Simulation summary

AlGaSTe2 (Cc) | optB88-vdW (remark: doubtful: it includes the strain energy of another functional's geometry) | ΔH_mix relative to Ga₂STe₂ (Imm2) and Al₂STe₂ (Imm2) 2.365 meV per atom